One impact of a neutral 42 eV Ar atom on graphite(0001) (incident along the normal, on a line that passes 0.08 Å from C at the top and 1.36 Å from C at the top, slab at 0 K, depths below the host's highest atom, negative above it) was studied in r2SCAN molecular dynamics (remark: one trajectory, not a mean), where its E$_k$(slab) after 0.9 fs equals 0.00 eV, its E$_k$(slab) after 5.5 fs equals 0.00 eV, its E$_k$(slab) after 10.1 fs equals 0.04 eV, its E$_k$(slab) after 15 fs equals 0.96 eV, its E$_k$(slab) after 19.8 fs equals 7.66 eV and its E$_k$(slab) after 22.3 fs equals 14.43 eV.

Au incorporated on the Hf sublattice (AuHf) in monoclinic HfO$_2$ (space group P2$_1$/c) (charge +2, spin 1/2, about C1 symmetry, nucleus: Hf with 7 O at 2.01 to 2.29 Å, 2.19 Å from the atom with the most spin, mean of 2 alike) was studied in DD-PBE0 on HSE06 geometries (remark: the isotropic part lacks core polarization), where its Hf-177 isotropic HFCC equals -14.5 MHz and its dipolar ¹⁷⁷Hf hyperfine coupling constant T (A∥ = a$_{iso}$ + 2T) equals 0.76 MHz.

Within ωB97M-V//ωB97X-D3(BJ), the gas-phase dissociative electron attachment e⁻ + Cu(acac)(CO) → Cu(acac)⁻ + CO (acac: acetylacetonato) (remark: not checked against measurements) is found to have a thermochemical reaction threshold ΔE(0 K) of 1.10 eV.

Within r2SCAN + T-matrix and Boltzmann transport, Cu in an interstitial position (Cu$_{i}$) in zinc blende GaP (1×10²⁰ cm⁻³ of defects in the +1 charge state, neglecting phonon-carrier scattering) (remark: this method missed its lab check on dopants that give free carriers; the defect's scattering is probably a little low) is found to have an average phonon-defect scattering rate at 0.5 THz of 0.015 ns⁻¹, an average phonon-defect scattering rate at 1 THz of 0.54 ns⁻¹, an average phonon-defect scattering rate at 1.5 THz of 17 ns⁻¹, an average phonon-defect scattering rate at 2 THz of 180 ns⁻¹ and an average phonon-defect scattering rate at 3 THz of 57 ns⁻¹.

LiRhIn2 (space group Fm-3m) (r2SCAN structure) was studied in LAK + Boltzmann transport with a constant mean free path (remark: the same calculation in r2SCAN missed its lab check), where its apparent carrier concentration from the magnitude of the mean Hall coefficient at 295 K equals 7.80 ×10²² cm⁻³ and its Hall mobility per nm of mean free path at 295 K equals 0.841 cm2/V·s.

The reaction Ga* + 3 F* + 2 SiCl4(g) → Ga vacancy + GaFCl2(g) + 2 SiFCl3(g) at a top Ga atom (originally bonded to 3 F and 2 O) on fluorinated β-Ga2O3(010), with 11.6 F per nm² (1.37 nm² cell) was studied in r2SCAN+rVV10 (remark: this method missed its lab check on which materials etch; the surface is metastable, as it has a lower form), where its overall reaction energy per removed atom equals 3.09 eV.

Within r2SCAN+rVV10//rev-vdW-DF2, the HfSi(210) surface reaction SiCl$_3$I* → SiCl$_2$I* + Cl* (Si-terminated slab, cell edges b < c < a) (remark: the same calculation in rev-vdW-DF2 missed its lab check; an adsorbate has partly split; it probably has a faster way to split; no saddle was found on the path) is found to have a ΔE$_{max}$ of the proposed path vs. adsorbed reactant of 0.00 eV.

Within PBE0-D3(BJ), gaseous GaCl3(PH3) is found to have a permanent dipole moment of 5.82 D, an ε$_{HOMO}$ of -8.70 eV, a calculated HOMO/LUMO gap, ΔE$_H$-L of 7.41 eV, an E$_{ZPVE}$ of 80.7 kJ/mol, a standard absolute molar entropy, 298 K of 400 J/(mol K) and a harmonic frequency of the strongest IR band of 427 cm-1.

One Ne atom in non-crystalline SiCN hydrogenated to 39 at.% H (cell formula Si$_{36}$N$_{22}$C$_{28}$H$_{54}$) (deepest energy well in a single cell, centered 2.33 Å from the closest atom of the undisturbed matrix, with a closest contact of 2.34 Å between Ne and H) was studied in rev-vdW-DF2 on r2SCAN+rVV10 geometries (remark: not checked against measurements; the glass is a bond-switching model), where its gas insertion energy E$_{ins}$ (w.r.t. the free gas, negative for binding) equals -0.08 eV.

Within r2SCAN molecular dynamics, one impact of a neutral 14.3 eV Xe atom on adsorbate-free Pt(111) (incident axis tilted 45° from the surface normal, two top-layer Pt atoms 1.69 and 0.41 Å off axis, slab T = 0 K, depth from the top host atom (+ below, − above)) (remark: one trajectory, not a mean) is found to have an E$_k$(slab) after 77.5 fs of 0.72 eV, an E$_k$(slab) after 91.4 fs of 2.11 eV, an E$_k$(slab) after 128.8 fs of 3.19 eV, an E$_k$(slab) after 165.8 fs of 2.38 eV, an E$_k$(slab) after 202.2 fs of 2.10 eV and an E$_k$(slab) after 238.6 fs of 1.97 eV.

an adjacent V_Mo–H_ad pair in a free-standing 2H-MoTe$_2$ monolayer was studied in rev-vdW-DF2 (remark: the same atoms are lower as another defect; such values missed their lab check), where its (-1/-2) double acceptor level above the valence band equals 1.36 eV, its (-1/-2) double acceptor level below the conduction band equals -0.25 eV and its (-1/-2) charge transition level relative to the vacuum level equals -3.72 eV.

surface decomposition of SiI$_2$* to SiI* + I* on the Si termination of tetragonal-phase MoSi$_2$(112) was studied in r2SCAN+rVV10//rev-vdW-DF2 (remark: not checked against measurements; a pose with a barely broken bond is lower; the surface itself rearranges), where its reaction energy with each species adsorbed separately equals -0.41 eV.

the breaking of the silicon-silicon bond in SiH$_2$F-SiH$_3$ (a molecular model of silicon) by the HF$_2$⁻ ion in water (associative attack at 1 molar etchant, with 3 more water molecules included explicitly) was studied in LC-ωPBE-D3(BJ)/SMD//B3LYP-D4 (remark: this method missed its lab check; no saddle was found, so a constrained structure stands in for it), where its Gibbs free energy of the first transition state (Si-F bond formation) relative to the separated reactants at 25 °C equals 31.3 kJ/mol.

P incorporated on the O sublattice (PO) in sinoite (N$_2$OSi$_2$) was studied in HSE06 hybrid DFT (remark: the carriers may be the host's own; a charge may not be stable; not checked against measurements), where its most positive stable charge state equals 3 e.

SiCl$_2$N(C(CH$_3$)(NCH(CH$_3$)$_2$))(CH(CH$_3$)$_2$)/CoSi$_2$(110) (Co/Si-terminated) was studied in rev-vdW-DF2 (remark: this method missed its lab check), where its formation energy relative to CH$_4$(g), NH$_3$(g), SiH$_4$(g), HCl(g) and H$_2$(g) equals 3.05 eV.

aqueous SiH(SiH3)2-OH (before any attack on the bond shown by the dash) was studied in ωB97M-V/SMD//B3LYP-D4, where its Wiberg bond order between the central Si and the leaving O equals 0.74, its intrinsic atomic orbital partial charge on the central silicon atom equals 0.70 e, its IAO charge on the leaving O equals -0.91 e, its ε$_{HOMO}$ equals -9.280 eV and its ε$_{LUMO}$ (orbital may be diffuse) equals 0.769 eV.

The reaction O-H* + HfI4 → O-HfI3* + HI on a-SiO$_2$ slab with 4.1 surface OH per nm² (cell footprint 1.45 nm²) was studied in r2SCAN+rVV10 (remark: this method missed its lab check on barriers; one patch of a glass that a learned potential made; the slab has a lower form), where its apparent activation energy relative to the separated reactants equals -0.81 eV.

Within rev-vdW-DF2, the reaction SiH4* + Br* → SiH3* + HBr* on Si-terminated Mo3Si(110) (remark: this method missed its lab check) is found to have a transition-state energy relative to the separately adsorbed reactants of 1.42 eV.

the reaction Ti(CH3NCH2)* → Ti* + CH3NCH2* on Si-terminated TiSi(210) (axes b < c < a) was studied in harmonic transition-state theory on optB88-vdW//rev-vdW-DF2 (remark: the same calculation in rev-vdW-DF2 missed its lab check on barriers), where its log10 of the rate constant of the forward reaction in s⁻¹ at 200 °C equals 0.2, its log10 of the rate constant of the forward reaction in s⁻¹ at 300 °C equals 2.5, its log10 of the rate constant of the forward reaction in s⁻¹ at 400 °C equals 4.1 and its log10(k$_{rev}$/s⁻¹) at 300 °C, per site at unit coverages equals 9.8.

the reaction NH3* + Br* → NH2* + HBr* on Si-terminated C49-TiSi2(021) (axes a < c < b) was studied in rev-vdW-DF2 (remark: this method missed its lab check), where its transition-state energy relative to the separately adsorbed reactants equals 1.14 eV.

lutetium-doped Hf$_{0.5}$Zr$_{0.5}$O$_2$ in the polar Pca2_1 phase, Lu on 6.25% of cation sites with compensating V_O on 1.56% of O sites ((111)-oriented film, ε = +2% (biaxial), one Hf$_{15}$Zr$_{15}$Lu$_2$O$_{63}$ special quasirandom structure, monodomain, x1 along the long cell axis, x3 along P referenced to fluorite) was studied in r2SCAN meta-GGA (remark: not checked against measurements), where its elastic tensor component C$_{11}$ equals 275 GPa, its elastic tensor component C$_{22}$ equals 367 GPa, its elastic tensor component C$_{33}$ equals 371 GPa, its elastic tensor component C$_{23}$ equals 112 GPa, its elastic tensor component C$_{13}$ equals 72 GPa and its elastic tensor component C$_{12}$ equals 97 GPa.

cubic HfIr$_3$ (space group Pm$\bar{3}$m) was studied in PBEsol + Boltzmann transport (remark: the same calculation in r2SCAN missed its lab check), where its electron mean free path λ at 295 K, from the ρλ product and the phonon-limited resistivity equals 7.36 nm and its current-weighted electron mean free path at 295 K equals 9.66 nm.

the aqueous cleavage of the Si-O bond of Si(C2H5)(OH)2-OSiH3 (a cluster model of a low-k film or a silane's monolayer) by H3PO4 (associative attack at 1 molar etchant, with 3 more water molecules included explicitly) was studied in r2SCAN-D4/SMD//B3LYP-D4 (remark: this method missed its lab check), where its ΔG(separated reactants → reactant complex) at 25 °C equals 11.6 kJ/mol, its ΔG at 25 °C from the separated reactants to the first transition state (Si–O bond formation with hydrogen transfer) equals 73.3 kJ/mol, its free energy ΔG of the reaction intermediate referenced to infinitely separated reactants (adduct, 25 °C) equals 56.8 kJ/mol, its free energy of the second transition state (Si–O bond breaking and 3 hydrogen transfers) with respect to the isolated reactants at 25 °C equals 75.9 kJ/mol and its relative Gibbs energy of the post-reaction complex (25 °C, separated reactants as zero) equals 24.1 kJ/mol.

An ordered monolayer of the alcohol C4H10O (R-OH → RO* + H*, R = butyl, H* on a surface anion) on bare (001) surface of the monoclinic polymorph of WO$_3$ was studied in optB88-vdW on rev-vdW-DF2 geometries (remark: this kind of calculation missed its lab check; at one density or more, protons moved, so the layer isn't quite the equation's product), where its grafting density that minimizes the energy per molecule (candidates 1.84 and 3.69) equals 3.69 molecules/nm².

Within ωB97X-D3(BJ), gaseous WOBr4⁻ (doublet, anion of: tetrabromooxotungsten) is found to have a W-O internuclear distance of 1.669 angstrom, a centre-to-ligand W–Br distance of 2.498 angstrom, a min ∠Br-W-Br of 86 deg, a widest angle at tungsten between two W–Br bonds of 149 deg and a Br-W-O bond angle of 105 deg.

HfCl4 adsorbed on a full inhibitor layer of benzenethiol (bound by PhSH + NH2* → C6H5S* + NH3; 3.4 per nm²) on amorphous Si$_3$N$_4$ with 4.3×10¹⁴ cm⁻² NH$_2$ and 4.3×10¹⁴ cm⁻² NH (cell footprint 1.16 nm²) was studied in rev-vdW-DF2//r2SCAN+rVV10 (remark: not checked against measurements; one patch of a glass that a learned potential made; the slab has a lower form), where its ΔE$_{ads}$ for the molecularly adsorbed state (negative = stable) equals -0.40 eV.

Within HSE06 hybrid DFT, C incorporated on the Sn sublattice (CSn) in cassiterite (O$_2$Sn) (remark: the host's gap may be too narrow) is found to have a (+1/0) donor level above the valence band of 1.16 eV and a (+1/0) donor level below the conduction band of 1.70 eV.

Within HISS, oxygen vacancy near the a-SiO$_2$/a-InGaZnO$_4$ interface (model 2) (6.6 Å into the amorphous InGaZnO4 from interface 1, total charge 0, reaction: the O vacancy + H2 → 2 H on its cations) (remark: one path at one site in one model; not checked against measurements) is found to have an initial-state energy on the reaction path, measured from the bare neutral site and isolated H$_2$ of 0.48 eV, a relative energy of the transition state (zero: separated neutral site and H$_2$ gas molecule) of 1.77 eV and a formation energy of the final state from the neutral site and gas-phase H$_2$ of -0.43 eV.

Within scalar-relativistic r2SCAN, an isolated pair of neutral K and Ga atoms (lowest electronic state found) is found to have an E(HOMO) at a distance of 0.2 Å of -2.10 eV, an E(HOMO) at a distance of 0.25 Å of -3.94 eV, an E(HOMO) at a distance of 0.3 Å of -3.81 eV, an E(HOMO) at a distance of 0.35 Å of -5.29 eV, an E(HOMO) at a distance of 0.4 Å of -5.02 eV and an E(HOMO) at a distance of 0.45 Å of -4.04 eV.

Within HSE06 hybrid DFT, the H–vacancy complex (H$_{i}$–V$_{O}$) in hafnon (HfO$_4$Si) (charge 0, spin 1/2, about Cs symmetry, nucleus: O with 1 Si at 1.62 Å and 2 Hf at 2.10 to 2.24 Å, 4.41 Å from the atom with the most spin, mean of 2 alike) (remark: this charge is never the stable one) is found to have a ¹⁷O A-tensor eigenvalue of smallest magnitude of -19.4 MHz, an intermediate-magnitude principal value of the ¹⁷O hyperfine tensor of -19.7 MHz, a largest-magnitude principal value of the ¹⁷O hyperfine tensor of -27.0 MHz and a core-polarization contribution to the ¹⁷O isotropic hyperfine coupling constant of 1.46 MHz.

Within PBEsol on rescaled r2SCAN geometries, an excess hydrogen atom in a-Ti$_{35}$Si$_{22}$N$_{43}$ (averaged over structural models, ZPE neglected) (remark: not checked against measurements; for H in metallic glasses such barriers are mostly above the measured ones; a learned potential made the glass) is found to have an E$_a$,perm (per atom, vs. H$_2$ gas) of 0.83 eV and a diffusion activation energy of 1.27 eV.

the aqueous cleavage of the Ge-O bond of GeCl(OH)2-OGeH3 (a cluster model of GeO2) by H3PO4 (3 further explicit waters, etchant at 1 mol/L, associative path) was studied in ωB97M-V/C-PCM//B3LYP-D4 (remark: this method missed its lab check; the change with temperature is unreliable; rough, as its top isn't a saddle), where its common logarithm of the transition-state theory (TST) rate per bond per second in 1 molar etchant at 80 °C equals 2.4 and its common logarithm of the transition-state theory (TST) rate per bond per second in 1 molar etchant at 160 °C equals 2.1.